Simulation summary

| Compound | System | Functional | Remark | Core-level C 1s binding-energy shift (relative to C bonded to 3 F and C in gaseous Hhfac, a mean over 2 such atoms) [eV] |
|---|---|---|---|---|
| low-cristobalite SiO₂ (101) facet terminated by single silanols at 4.9/nm² | C atom (in a molecule with no bond to the surface; bonded to 3 F and C; one of 2 alike) of intact adsorbed hexafluoroacetylacetone (enol), coverage = 0.61/nm2 | HSE06 ΔSCF on r2SCAN+rVV10 geometries | not checked against measurements | -0.13 |